DFT results

crystal, symmetry, theory, result
PtCoLa2C, P4/mmm, DFT (PBEsol), average volume per atom 20 A^3/atom
Al3PtCo4, P4mm, AM05, net magnetization 0.6 μB/atom